Computed values

Ca2NiPt3 (R-3m, No. 166) by PBEsol => N(E) within ~0.2 eV of EF 0.779 states/eV per atom, G_VRH 63.46 GPa, VRH Young's modulus 165.5 GPa, single-crystal elastic constant C11 251.3 GPa, single-crystal elastic constant C12 106.3 GPa, single-crystal elastic constant C13 83.69 GPa
Zn2Sn (Fm-3m, No. 225) by PBEsol => N(E) within ~0.2 eV of EF 0.268 states/eV per atom, mean magnitude of the group velocity on the Fermi surface 11.30 10⁵ m/s, single-crystal elastic constant C11 56.79 GPa, single-crystal elastic constant C12 58.57 GPa, single-crystal elastic constant C44 2.86 GPa